First-principles data

Zr_Al at the Σ3 (111)[1-10] STGB in CsCl-type NiAl, area per solute atom of 0.57 nm²; RPBE (remark: not checked against measurements); energy change on moving the solute from a substitutional site in bulk NiAl to the most stable segregation site -0.89 eV